Computed values

SiMe3Cl adsorbed on Pt(111), with a quarter layer of O in fcc hollows (2×2), coverage 0.94 per nm², reacted: split into SiC3H9 (on O) and Cl (on Pt), 1 Si-Cl bond opened by rev-vdW-DF2 (remark: not checked against measurements; other products may be lower) -> reactive adsorption energy from the gas (negative if exothermic) -1.09 eV